Computed values

When a Ga atom (with a share of the trapped electrons; neighbours O at 1.88, 1.89 and 1.98 Å; nearest metal Ga at 2.60 Å; 1.68 Å from the defect) at an O vacancy (charge 0; the missing O was bonded to 1 In and 2 Ga; nearest metals Ga at 1.5 Å, Ga at 1.7 Å, In at 2.7 Å, Ga at 3.3 Å and Zn at 3.6 Å) in amorphous In-Ga-Zn-O (In:Ga:Zn = 3:2:1) is calculated with DFT-r2SCAN (remark: such values missed their lab check; a learned potential made the glass), the ⁷¹Ga NMR quadrupolar coupling parameter C_Q is 22.7 MHz and the ηQ is 0.19.
We ran r2SCAN+rVV10 on a free-standing (112) film of 8 cation layers cut from tetragonal (P42/nmc) ZrO2 (indexed on a 3.6 × 3.6 × 5.2 Å cell, with 1 NH3 taken up on each face per 37 Å² cell) (remark: not checked against measurements; the bare film is only metastable; it may have no barrier to the lower form; sensitive to the arrangement of H; only metastable) and found that its Δ(E_vac − E_VBM) relative to the bare film (bulk VBM, mean of the two faces) is 0.25 eV.
We ran transition-state theory on r2SCAN+rVV10 on the reaction O-AlMe2* + O3 → O-AlMe(OOOMe)* (oxidant's insertion; following O-H* + AlMe3 → O-AlMe2* + CH4; the grafted Al is bonded to one O and one OH of the surface) on α-cristobalite SiO2(101) with 4.9 single silanols per nm² (1.63 nm² cell) (remark: not checked against measurements; a barrierless path may exist; a lower path may exist; one determinant describes ozone poorly; the surface has already gained unpaired spins) and found that its log10 k_ads→TS (k in s⁻¹) at 100 °C is 11.0, its log10 k_ads→TS (k in s⁻¹) at 200 °C is 11.2, its log10 k_ads→TS (k in s⁻¹) at 300 °C is 11.3 and its log10 k_ads→TS (k in s⁻¹) at 400 °C is 11.4.
We ran ωB97X-D3(BJ) on the protonolysis reaction SiCl₂(CH₃)₂(g) + HCl(g) → SiCl₃CH₃(g) + CH₄(g) and found that its S(products) − S(reactants) at 298 K and 1 bar is -9.8 J/(mol K) and its ZPE correction to ΔH_rxn is 7.3 kJ mol⁻¹.
We ran r2SCAN-D4//ωB97X-D3(BJ) on the gas-phase dissociative electron attachment e⁻ + V(OH)(OEt)3 → V(OEt)3⁻ + OH (remark: not checked against measurements) and found that its 0 K thermochemical threshold energy is 3.61 eV.
When atomic Cl on mixed-terminated (Al/Co) CoAl(110) pre-dosed with 7.7 Cl per nm² (in-plane cell area 0.91 nm²) is calculated with rev-vdW-DF2, the q_ads (Bader) is -0.70 e, the ΔΦ_ads is 0.06 eV and the wavenumber of the stiffest harmonic adsorbate mode is 230 cm-1.
When Mg incorporated on the Ga sublattice neighboring Be at an interstitial site (Mg_Ga–Beᵢ) in GaN (charge +1, atom: Mg with 4 N at 1.95 to 2.11 Å and 1 Be at 2.26 Å, part of the defect) is calculated with HSE06 ΔSCF on r2SCAN geometries (remark: such values missed their lab check, which had only other elements; the frozen core may make Mg's shifts 10 to 20% too large), the Mg 2p binding energy minus that of magnesium substituting for gallium in charge state -1 is 1.32 eV.
When the band of the antisymmetric La-O stretch of O bonded to three La and Mo (mixed with the bend of OH bonded to three La; skeletal bend at Mo bonded to Cl and four O; one mode per cell) at the reacting site after the step O-H* + MoO2Cl2 → O-MoO2Cl* + HCl on hydroxylated hexagonal La2O3(0001), with 10.0 OH per nm² (1.2 nm² cell) is calculated with rev-vdW-DF2 (remark: one of several forms of this termination; the product may have lower forms), the average length of the stretching bonds is 2.574 Å.
We ran PW6B95-D3(BJ)//ωB97X-D3(BJ) on the gas-phase abstraction SiH2I2 + GeH3 → SiH2I + GeH3I and found that its ΔH_rxn at 298 K is 14.8 kJ mol⁻¹.
We ran RPBE//rev-vdW-DF2 on the reaction HfCp(NH)Cl2* → Hf(HCl)CpNCl* on Hf/N-terminated HfN(100) (remark: no saddle, and the path may rise further; the top lies below the separated reactants or products) and found that its ΔE_max of the proposed path vs. adsorbed reactant is 3.10 eV.
When B at the Ag Σ11 (113) symmetric tilt GB with [1-10] tilt axis (fcc) (one segregated atom for every 0.70 nm² of boundary) is calculated with RPBE (remark: only its sign in r2SCAN was checked against measurements), the ΔW_sep per solute atom (Rice-Wang), solute at the most stable site of either fracture surface, negative for embrittlement is 0.30 eV.
When a Ta atom (bonded to 5 N) of intact adsorbed Ta(NMe2)5 on bare, unpassivated (0001) surface of the α polymorph of Al₂O₃ (surface coverage 0.73 nm⁻²) is calculated with HSE06 ΔSCF on r2SCAN+rVV10 geometries (remark: its lab check passed, but had no case like this; partly dissociated, with a bond stretched by over 18%; its calibration, in a metal, may not carry over; at best metastable, as a reacted form is lower; less sure for a transition metal in a compound), the Ta 4f7/2 BE (vs. E_vac of the adsorbate-free surface, one-point calibration to experiment) is 30.75 eV.